First-principles data

HSE gives Cu3MgV4O14 [P1] (temperature: 300) (remark: without scattering by spins) a phonon thermal conductivity in the direction of highest conductivity at room temperature from HSE06 Boltzmann transport calculations of 2.52 W m⁻¹ K⁻¹, an orientation-averaged phonon thermal conductivity at room temperature excluding phonon-isotope scattering (BTE with the HSE06 hybrid functional) of 2.01 W m⁻¹ K⁻¹, an aa component of the lattice thermal conductivity tensor at room temperature (phonon Boltzmann equation, DFT-HSE06) of 1.97 W m⁻¹ K⁻¹, a BTE-calculated LTC along the b axis at room temperature using HSE06 of 1.83 W m⁻¹ K⁻¹ and a HSE06 κph(300 K) along the crystallographic c axis from the Peierls–Boltzmann equation of 2.51 W m⁻¹ K⁻¹.
HSE predicts that La2(CN2)NCl [Cmmm] has a phonon thermal conductivity in the direction of highest conductivity at room temperature from HSE06 Boltzmann transport calculations of 4.67 W m⁻¹ K⁻¹.
HSE gives Rb2Sc4O7 [P-31m] a phonon thermal conductivity in the direction of highest conductivity at room temperature from HSE06 Boltzmann transport calculations of 3.12 W m⁻¹ K⁻¹.
HSE gives ordered CuGaSe1.5S0.5 [C2] a phonon thermal conductivity in the direction of highest conductivity at room temperature from HSE06 Boltzmann transport calculations of 6.60 W m⁻¹ K⁻¹.
HSE predicts that margarosanite (Ca2PbSi3O9) has a phonon thermal conductivity in the direction of highest conductivity at room temperature from HSE06 Boltzmann transport calculations of 2.17 W m⁻¹ K⁻¹.
HSE gives lithium aluminum selenide [I-42d] a phonon thermal conductivity in the direction of highest conductivity at room temperature from HSE06 Boltzmann transport calculations of 14.48 W m⁻¹ K⁻¹.
HSE predicts that Na3WN3 [Cc] has a phonon thermal conductivity in the direction of highest conductivity at room temperature from HSE06 Boltzmann transport calculations of 1.68 W m⁻¹ K⁻¹.
HSE gives Na3AlAs2 [Ibam] (temperature: 300) a phonon thermal conductivity in the direction of highest conductivity at room temperature from HSE06 Boltzmann transport calculations of 1.32 W m⁻¹ K⁻¹, an orientation-averaged phonon thermal conductivity at room temperature excluding phonon-isotope scattering (BTE with the HSE06 hybrid functional) of 1.08 W m⁻¹ K⁻¹, a Γ_4ph/Γ_total of heat-carrying modes (300 K, BTE, HSE06) of 21.0 %, a MFP below which phonons contribute 50% of κ_lat at room temperature (HSE06, BTE) of 3.5 nm, an aa component of the lattice thermal conductivity tensor at room temperature (phonon Boltzmann equation, DFT-HSE06) of 0.98 W m⁻¹ K⁻¹ and a BTE-calculated LTC along the b axis at room temperature using HSE06 of 0.95 W m⁻¹ K⁻¹.
HSE gives HgTa2O6 [Pbcn] a phonon thermal conductivity in the direction of highest conductivity at room temperature from HSE06 Boltzmann transport calculations of 2.93 W m⁻¹ K⁻¹.
HSE predicts that ordered Mg0.75Hg0.25S [Pmn21] (temperature: 300) has a phonon thermal conductivity in the direction of highest conductivity at room temperature from HSE06 Boltzmann transport calculations of 5.07 W m⁻¹ K⁻¹, an orientation-averaged phonon thermal conductivity at room temperature excluding phonon-isotope scattering (BTE with the HSE06 hybrid functional) of 4.80 W m⁻¹ K⁻¹, a Γ_4ph/Γ_total of heat-carrying modes (300 K, BTE, HSE06) of 17.3 %, a MFP below which phonons contribute 50% of κ_lat at room temperature (HSE06, BTE) of 80.0 nm, an aa component of the lattice thermal conductivity tensor at room temperature (phonon Boltzmann equation, DFT-HSE06) of 5.07 W m⁻¹ K⁻¹ and a BTE-calculated LTC along the b axis at room temperature using HSE06 of 4.06 W m⁻¹ K⁻¹.
HSE gives Sr4ZrO6 [R-3c] a phonon thermal conductivity in the direction of highest conductivity at room temperature from HSE06 Boltzmann transport calculations of 3.61 W m⁻¹ K⁻¹.
HSE predicts that Cu2HgGeSeS3 [Cm] (temperature: 300) has a phonon thermal conductivity in the direction of highest conductivity at room temperature from HSE06 Boltzmann transport calculations of 2.45 W m⁻¹ K⁻¹, an orientation-averaged phonon thermal conductivity at room temperature excluding phonon-isotope scattering (BTE with the HSE06 hybrid functional) of 2.06 W m⁻¹ K⁻¹, a Γ_4ph/Γ_total of heat-carrying modes (300 K, BTE, HSE06) of 19.6 %, a MFP below which phonons contribute 50% of κ_lat at room temperature (HSE06, BTE) of 95.9 nm, an aa component of the lattice thermal conductivity tensor at room temperature (phonon Boltzmann equation, DFT-HSE06) of 2.45 W m⁻¹ K⁻¹ and a BTE-calculated LTC along the b axis at room temperature using HSE06 of 2.18 W m⁻¹ K⁻¹.
HSE predicts that europium(II) fluoride [Fm-3m] (temperature: 300) (remark: without scattering by spins) has a phonon thermal conductivity in the direction of highest conductivity at room temperature from HSE06 Boltzmann transport calculations of 5.02 W m⁻¹ K⁻¹, an orientation-averaged phonon thermal conductivity at room temperature excluding phonon-isotope scattering (BTE with the HSE06 hybrid functional) of 5.03 W m⁻¹ K⁻¹, an aa component of the lattice thermal conductivity tensor at room temperature (phonon Boltzmann equation, DFT-HSE06) of 5.02 W m⁻¹ K⁻¹, a BTE-calculated LTC along the b axis at room temperature using HSE06 of 5.02 W m⁻¹ K⁻¹ and a HSE06 κph(300 K) along the crystallographic c axis from the Peierls–Boltzmann equation of 5.02 W m⁻¹ K⁻¹.
HSE gives CaCeV2O8 [I-4m2] a phonon thermal conductivity in the direction of highest conductivity at room temperature from HSE06 Boltzmann transport calculations of 6.35 W m⁻¹ K⁻¹ and a relative increase in HSE06 κph at room temperature with all elements monoisotopic of 0.16 %.
HSE predicts that zircon-type yttrium arsenate has a phonon thermal conductivity in the direction of highest conductivity at room temperature from HSE06 Boltzmann transport calculations of 16.75 W m⁻¹ K⁻¹.
HSE gives orthorhombic YF3 [Pnma] (temperature: 300) a phonon thermal conductivity in the direction of highest conductivity at room temperature from HSE06 Boltzmann transport calculations of 4.94 W m⁻¹ K⁻¹, an orientation-averaged phonon thermal conductivity at room temperature excluding phonon-isotope scattering (BTE with the HSE06 hybrid functional) of 4.02 W m⁻¹ K⁻¹, a Γ_4ph/Γ_total of heat-carrying modes (300 K, BTE, HSE06) of 6.9 %, a MFP below which phonons contribute 50% of κ_lat at room temperature (HSE06, BTE) of 13.4 nm, an aa component of the lattice thermal conductivity tensor at room temperature (phonon Boltzmann equation, DFT-HSE06) of 4.94 W m⁻¹ K⁻¹ and a BTE-calculated LTC along the b axis at room temperature using HSE06 of 4.25 W m⁻¹ K⁻¹.